Within DFT-r2SCAN, a (0001)-oriented Ti3Au4N2 surface (space group P-3m1, no. 164) is found to have an E_surf of 0.86 J m⁻².
The (110) surface of GdSb8(BF3)2(BF4)5F38 (space group Cm) was studied in r²SCAN+rVV10 (remark: perhaps lowered by a distortion), where its E_surf equals 0.24 J m⁻².
Within r²SCAN+rVV10, a (11-24)-oriented Ta3MoS6 surface (space group P6_3/mcm, no. 193) is found to have an E_surf of 1.52 J m⁻².
a (015)-oriented U3Rh4P4 surface (space group Immm, no. 71) was studied in DFT-r2SCAN, where its E_surf equals 1.43 J m⁻².
a (001)-oriented Na3Co7O14 surface (space group Cm, no. 8) was studied in r²SCAN+U+rVV10, where its E_surf equals 0.69 J m⁻².
a (111)-oriented W3Os2SiC surface (space group Fd-3m, no. 227) was studied in DFT-PBEsol, where its E_surf equals 2.85 J m⁻².
a (11-20)-oriented BeB2O4 surface (space group R-3, no. 148) was studied in DFT-r2SCAN, where its E_surf equals 1.33 J m⁻².
a (11-23)-oriented TiSi3C4 surface (space group R3m, no. 160) was studied in DFT-r2SCAN (remark: may be polar), where its E_surf equals 2.76 J m⁻².
a (101)-oriented CaRh2B2 surface (space group Fddd, no. 70) was studied in DFT-r2SCAN, where its E_surf equals 1.63 J m⁻².
Within DFT-r2SCAN, a (11-21)-oriented ScSn2 surface (space group P6_222, no. 180) is found to have an E_surf of 0.78 J m⁻².
Within r²SCAN+rVV10, the (10-10) surface of Sc5Bi3 (space group P63/mcm) is found to have an E_surf of 0.96 J m⁻².
Within DFT-r2SCAN, a (100)-oriented BaSrCu4O4 surface (space group I-4m2, no. 119) (remark: may be polar) is found to have an E_surf of 0.88 J m⁻².
Within DFT-r2SCAN, a (10-11)-oriented MgHfS2 surface (space group P6_3/mmc, no. 194) (remark: may be polar) is found to have an E_surf of 0.97 J m⁻².
Within DFT-r2SCAN, a (110) slab of zinc metaborate (ZnB2O4) (space group I-4, no. 82) is found to have an E_surf of 1.37 J m⁻².
Within DFT-r2SCAN, a (100)-oriented double perovskite Sr2CaMoO6 surface is found to have an E_surf of 1.07 J m⁻².
Within DFT-r2SCAN, a (0001)-oriented Zr8C7As2 surface (space group P-3m1, no. 164) is found to have an E_surf of 0.05 J m⁻².
A (100) slab of strontium tungsten oxide (SrWO4) (space group I4_1/amd, no. 141) was studied in r²SCAN+rVV10, where its E_surf equals 0.48 J m⁻².
Within DFT-r2SCAN, the (031) surface of WMoPt4 (space group Pmmm) is found to have an E_surf of 2.46 J m⁻².
a (001)-oriented ScTi2N3 surface (space group P4/nmm, no. 129) was studied in DFT-r2SCAN, where its E_surf equals 1.24 J m⁻².
a (111)-oriented SrZn11 surface (space group I4_1/amd, no. 141) was studied in DFT-r2SCAN, where its E_surf equals 1.17 J m⁻².
Within DFT-r2SCAN, a (11-20)-oriented VRu3Ir3 surface (space group P6_3/m, no. 176) is found to have an E_surf of 3.34 J m⁻².
Within r²SCAN+rVV10, a (10-11)-oriented Ge3Te2Se surface (space group P-3m1, no. 164) (remark: perhaps lowered by a distortion) is found to have an E_surf of 0.37 J m⁻².
Within DFT-r2SCAN, a (0001)-oriented SrZr3C2N2 surface (space group R-3m, no. 166) (alternative termination) is found to have an E_surf of 2.71 J m⁻².
The (0001) surface of Na2Ca11Mg21Ga2O36 (space group P-3m1) was studied in DFT-r2SCAN (remark: may be polar), where its E_surf equals 2.49 J m⁻².
Within r²SCAN+rVV10, the (201) surface of Li3CuO3 (space group P42/mnm) is found to have an E_surf of 1.06 J m⁻².
a (310)-oriented ordered Mg0.75Zn0.25O surface (space group Pm-3m, no. 221) was studied in r²SCAN+rVV10, where its E_surf equals 1.68 J m⁻².
Within DFT-r2SCAN, a (010)-oriented La3CBi surface (space group Pnma, no. 62) is found to have an E_surf of 0.77 J m⁻².
Within DFT-r2SCAN, the (11-1) surface of Li3La8CuNb4O24 (space group P-1) is found to have an E_surf of 0.90 J m⁻².
Within r²SCAN+rVV10, a (100)-oriented KMoO3 surface (space group Pm-3m, no. 221) is found to have an E_surf of 1.13 J m⁻².
The (107) surface of Sc5Hf2Ta3Os10 (space group I4/mmm) was studied in DFT-r2SCAN, where its E_surf equals 3.10 J m⁻².
a (331)-oriented Ag7MnO12 surface (space group F-43m, no. 216) (spin polarisation off) was studied in DFT-r2SCAN, where its E_surf equals 0.69 J m⁻².
a (041)-oriented Pd3Pb3Bi4 surface (space group Cmcm, no. 63) was studied in DFT-r2SCAN, where its E_surf equals 0.52 J m⁻².